Calculated properties

1. TiPtY2K2O8 (P21, No. 4): GGA-PBEsol bulk elastic modulus 102 GPa
2. Zr19Te21 (P31m): r²SCAN bulk elastic modulus 83 GPa
3. CdBa2SeO6 (Fm-3m, No. 225): r²SCAN bulk elastic modulus 130 GPa
4. CuTe (P-3m1, No. 164): r²SCAN+D4 bulk elastic modulus 31 GPa
5. coesite (SiO2) (C2/c): r²SCAN+rVV10 bulk elastic modulus 105 GPa; vs observed: bulk modulus = 96 GPa (coesite, single crystal, isothermal, static compression)
6. In2V3Cl8 (R-3m): r²SCAN+rVV10 bulk elastic modulus 15 GPa
7. A15 IrNb3: r²SCAN bulk elastic modulus 234 GPa
8. Be2GeSiN4 (I-42m, No. 121): r²SCAN bulk elastic modulus 233 GPa
9. Hf2In2C (R-3m): r²SCAN bulk elastic modulus 111 GPa
10. Zr16AsO31 (P1): r²SCAN bulk elastic modulus 167 GPa
11. chalcopyrite ZnSnN2 (I-42d): r²SCAN bulk elastic modulus 152 GPa
12. Sr2LaAl2O7 (I4/mmm): r²SCAN bulk elastic modulus 155 GPa